TaCrAlC (space group P63mc), (10-10) surface, 5.1 Å film by hybrid DFT (HSE06) (remark: doubtful: it includes the strain energy of another functional's geometry) => surface energy 1.88 J/m2
BaRhCu2 (space group R-3m), (11-20) surface, 4.3 Å film by PET-OMAD-S (machine-learned potential) => surface energy 1.12 J/m2
potassium praseodymium telluride (KPrTe4) (space group P4/nbm), (100) slab, 10.2 Å thick film by DFT (PBEsol) => surface energy 0.45 J/m2
lanthanum scandium carbide (LaScC) (space group Pmmn), (010) slab, 9.2 Å thick film by DFT (r2SCAN) => surface energy 0.91 J/m2
PdCu2Al (space group F-43m), (110) surface, 8.3 Å film by DFT (PBEsol) => surface energy 1.59 J/m2
intermetallic NbMo3(110) (space group Fm-3m), 11.2 Å thick film by hybrid DFT (HSE06) (remark: doubtful: it includes the strain energy of another functional's geometry) => surface energy 3.14 J/m2
intermetallic Sc5IrNi4(101) (space group P4/mmm), 9.2 Å thick film by DFT (r2SCAN) => surface energy 2.05 J/m2
Ti4C3Bi(11-20) (space group R-3m), 7.9 Å thick film by mBEEF (remark: doubtful: it includes the strain energy of another functional's geometry) => surface energy 2.23 J/m2
FeBi2SnO6 (space group P21/c), (010) surface, 9.0 Å film by hybrid DFT (HSE06) => surface energy 0.64 J/m2
magnesium fluoride (MgF2) (space group Pbcn), (010) slab, 11.1 Å thick film by SevenNet-l3i5 (machine-learned potential) => surface energy 0.66 J/m2
intermetallic Pd8CuIn2(100) (space group C2/m), 6.7 Å thick film by hybrid DFT (HSE06) (remark: doubtful: it includes the strain energy of another functional's geometry) => surface energy 1.42 J/m2
scandium aluminum nitride (Sc5AlN6) (space group Cmmm), (010) slab, 6.6 Å thick film by hybrid DFT (HSE06) => surface energy 1.15 J/m2
Sr5O4 (space group I4/m), (001) surface, 10.4 Å film by r2SCAN+D3(BJ)-ATM => surface energy 0.51 J/m2
calcium scandium selenide (CaScSe2) (space group R-3m), (10-10) slab, 5.7 Å thick film by DFT (r2SCAN) => surface energy 1.09 J/m2
yttrium zirconium nitride (Y2ZrN3) (space group P-3m1), (10-10) slab, 5.8 Å thick film by PET-OMat-S (machine-learned potential) => surface energy 1.88 J/m2
magnesium lanthanum iridium germanide (MgLaIrGe2) (space group I-4m2), (100) slab, 10.4 Å thick film by r2SCAN+SOC (remark: doubtful: it includes the strain energy of another functional's geometry) => surface energy 1.34 J/m2